Calculations on interstitial O in amorphous InGaZnO4 (cooled at 270 K/ps) (at a site where it rests at charge 0 as a peroxide ion, with O bonded to Zn at 1.91 Å, Ga at 2.05 Å, and O bonded to Ga at 1.98 Å, Zn at 1.99 Å, Fermi level at the conduction band minimum, against ½O2) with HSE06 (remark: a learned potential made the glass; not checked against measurements, and a related check on crystals missed; one site in one model) yield a ΔEf (charge 0) of 0.91 eV and a ΔEf (charge -2) of -1.28 eV.
Calculations on Nb(CH3O) adsorbed on the (10-12) facet of NbSi2 with Si as the terminating layer with rev-vdW-DF2 (remark: this method missed its lab check) yield an E_form using solid Nb and CH4, H2O and H2 gases as references of -0.52 eV.
Calculations on Rh(CH2CCH2)(CO)2 on Si-terminated MnP-type RhSi(011), axes b < a < c with optB88-vdW//rev-vdW-DF2 (remark: the same calculation in rev-vdW-DF2 missed its lab check) yield an E_form using solid Rh and CH4, H2O and H2 gases as references of 4.93 eV.
Calculations on F on O's site in amorphous In-Ga-Zn oxide (In:Ga:Zn = 5:1:3) (at an O site originally bonded to In at 2.07 Å, Zn at 2.15 Å, In at 2.23 Å, In at 2.34 Å, Fermi level at the conduction band minimum, against ½F2 and ½O2) with HISS (remark: a learned potential made the glass; not checked against measurements; one site in one model; may include the glass's own relaxation; includes a lasting rearrangement of the glass) yield a ΔEf (charge -1) of 0.19 eV.
With r2SCAN+rVV10//rev-vdW-DF2, we obtain for SiIN(C(CH3)(NCH3))(CH3) adsorbed on Ru/Si-terminated CsCl-type RuSi(110) (remark: the same calculation in rev-vdW-DF2 missed its lab check) a formation energy w.r.t. CH4(g), NH3(g), SiH4(g), HI(g) and H2(g) of 1.76 eV.
With rev-vdW-DF2, we obtain for the cyclo-CCCH(O)CCHCH adsorption structure on Mo(111) (remark: this method missed its lab check) a formation energy (gas-phase references: H2O, CH4, H2) of 6.19 eV.
Calculations on atomic nitrogen adsorbed on ruthenium (10-11) with optB88-vdW//rev-vdW-DF2 (remark: the same calculation in rev-vdW-DF2 missed its lab check) yield a formation energy relative to NH3(g) and H2(g) of -0.31 eV.
Calculations on interstitial Cl in amorphous In-Ga-Zn oxide (In:Ga:Zn = 1:4:1) (at a site where it rests at charge -1 as a chloride ion, with Cl bonded to Zn at 2.46 Å, In at 2.79 Å, In at 2.89 Å, Fermi level at the conduction band minimum, against ½Cl2) with DD-PBE0 (remark: a learned potential made the glass; not checked against measurements; one site in one model; includes a lasting rearrangement of the glass) yield a ΔEf (charge -1) of -1.07 eV.
With optB88-vdW//rev-vdW-DF2, we obtain for Cp adsorbed on Al-terminated θ-CuAl2(001) (remark: the same calculation in rev-vdW-DF2 missed its lab check) a formation energy relative to CH4(g) and H2(g) of 4.93 eV.
With DD-PBE0, we obtain for interstitial H in amorphous In-Ga-Zn oxide (In:Ga:Zn = 2:3:1) (mean over sites, Fermi level at the conduction band minimum, against ½H2) (remark: a learned potential made the glass; not checked against measurements; some of its traps are shallow in r2SCAN, and may ionise in a larger cell) a ΔEf (charge -1) of 0.18 eV.
Calculations on an interstitial N2 molecule in amorphous In-Zn oxide (In:Zn = 1:2) (mean over sites beside voids, Fermi level at the conduction band minimum, against N2 gas) with HSE06 (remark: a learned potential made the glass; not checked against measurements; without dispersion) yield a ΔEf (charge 0) of 1.70 eV.
Calculations on SiOC(CH3)(CHC(CH3)(O)) adsorbed on Si-terminated CoSi2(111) with r2SCAN+rVV10//rev-vdW-DF2 (remark: the same calculation in rev-vdW-DF2 missed its lab check) yield a formation energy relative to CH4(g), H2O(g), SiH4(g) and H2(g) of 4.15 eV.